First-principles data

At the SevenNet-0 (machine-learned potential) level, zinc hafnium lead oxide (Zn2HfPbO6) (R3) shows a C44 of 45.20 GPa, a polycrystalline Poisson's ratio ν (Hill average) of 0.336, a longitudinal sound speed in the polycrystalline material of 5.052 km s⁻¹, a transverse acoustic velocity vT in polycrystalline form of 2.514 km s⁻¹ and a Debye temperature derived from elastic moduli of 363.3 K.
At the MACE-MPA-0 (machine-learned potential) level, cadmium zinc sulfide (CdZn3S4) (P-4m2) shows a C44 of 37.06 GPa, a polycrystalline Poisson's ratio ν (Hill average) of 0.322, a longitudinal sound speed in the polycrystalline material of 4.884 km s⁻¹, a transverse acoustic velocity vT in polycrystalline form of 2.502 km s⁻¹ and a Debye temperature derived from elastic moduli of 299.7 K.
According to MACE-MPA-0 (machine-learned potential), WRh2 intermetallic (I4/mmm) has a C44 of 160.7 GPa, a polycrystalline Poisson's ratio ν (Hill average) of 0.271, a longitudinal sound speed in the polycrystalline material of 5.566 km s⁻¹, a transverse acoustic velocity vT in polycrystalline form of 3.121 km s⁻¹ and a Debye temperature derived from elastic moduli of 420.6 K.
At the PET-OMat-S (machine-learned potential) level, Ru8Sn intermetallic (I4/mmm) shows a C44 of 149.4 GPa, a polycrystalline Poisson's ratio ν (Hill average) of 0.290, a longitudinal sound speed in the polycrystalline material of 5.905 km s⁻¹, a transverse acoustic velocity vT in polycrystalline form of 3.212 km s⁻¹ and a Debye temperature derived from elastic moduli of 436.9 K.
At the PET-MAD-S 1.6 (machine-learned potential) level, Ag3AsS3Te (R3m) (remark: doubtful: it relaxed to a cell whose proportions differ from the given one's by over 8%) shows a C44 of 2.10 GPa, a polycrystalline Poisson's ratio ν (Hill average) of 0.353, a longitudinal sound speed in the polycrystalline material of 2.042 km s⁻¹, a transverse acoustic velocity vT in polycrystalline form of 0.973 km s⁻¹ and a Debye temperature derived from elastic moduli of 102.1 K.
At the PET-MAD-S 1.6 (machine-learned potential) level, CsNa2PO4 (I-42m) (constrained to the CsNa2VO4 lattice) shows a C44 of 11.44 GPa, a polycrystalline Poisson's ratio ν (Hill average) of 0.300, a longitudinal sound speed in the polycrystalline material of 4.079 km s⁻¹, a transverse acoustic velocity vT in polycrystalline form of 2.181 km s⁻¹ and a Debye temperature derived from elastic moduli of 284.1 K.
According to PBEsol, SrCuBi intermetallic (P4/nmm) has a C44 of 19.74 GPa, a polycrystalline Poisson's ratio ν (Hill average) of 0.272, a longitudinal sound speed in the polycrystalline material of 3.143 km s⁻¹, a transverse acoustic velocity vT in polycrystalline form of 1.758 km s⁻¹ and a Debye temperature derived from elastic moduli of 195.8 K.
At the rev-vdW-DF2 level, indium gallium telluride (InGaTe2) (P3m1) shows a C44 of 10.27 GPa and a polycrystalline Poisson's ratio ν (Hill average) of 0.246.
According to PET-OMat-S (machine-learned potential), cesium cyanide (CsCN) (R3m) has a C44 of 16.89 GPa, a polycrystalline Poisson's ratio ν (Hill average) of 0.188, a longitudinal sound speed in the polycrystalline material of 3.014 km s⁻¹, a transverse acoustic velocity vT in polycrystalline form of 1.869 km s⁻¹ and a Debye temperature derived from elastic moduli of 205.6 K.
According to MACE-MPA-0 (machine-learned potential), V2Ta5 intermetallic (I4/mmm) has a C44 of 5.99 GPa and a polycrystalline Poisson's ratio ν (Hill average) of 0.450.
According to MACE-MPA-0 (machine-learned potential), sodium lanthanum tin oxide (NaLaSn2O6) (P4/mmm) has a C44 of 61.92 GPa, a polycrystalline Poisson's ratio ν (Hill average) of 0.290, a longitudinal sound speed in the polycrystalline material of 6.471 km s⁻¹, a transverse acoustic velocity vT in polycrystalline form of 3.522 km s⁻¹ and a Debye temperature derived from elastic moduli of 490.1 K.
At the PET-OMAD-S+D3(BJ) (machine-learned potential) level, Ga5PAs2Sb2 (I-4m2) shows a C44 of 45.75 GPa, a polycrystalline Poisson's ratio ν (Hill average) of 0.275, an estimated Vickers hardness (empirical correlation) of 5.179 GPa, a longitudinal sound speed in the polycrystalline material of 4.504 km s⁻¹, a transverse acoustic velocity vT in polycrystalline form of 2.508 km s⁻¹ and a Debye temperature derived from elastic moduli of 290.1 K.